Ru (P63/mmc), step along [-12-10] (that of faces tilted towards (0001)) on the (10-11) surface, unreconstructed, terrace ending in a close pair of planes, one layer high, from the vicinal (30-34) surface with terraces 15.6 Å wide, lowest-energy edge termination in PBEsol, whose least coordinated atom is Ru with 7 neighbours
functional: DFT-PBEsol
remark: the same calculation in r2SCAN+rVV10 missed its lab check; depends on the convention for the terraces' area, here their perpendicular projection
E_step per period along the step: 396 meV
step formation energy β per unit length: 147.6 meV/Å

Se interstitial embedded within the layer of free-standing monolayer InSe
functional: r2SCAN+rVV10
remark: such values missed their lab check
(+2/+1) CTL above the VBM: -0.40 eV
(+2/+1) CTL below the CBM: 2.47 eV
defect level ε(+2/+1) with respect to the vacuum level: -6.67 eV
(+1/0) CTL above the VBM: -0.16 eV
(+1/0) CTL below the CBM: 2.23 eV
defect level ε(+1/0) with respect to the vacuum level: -6.43 eV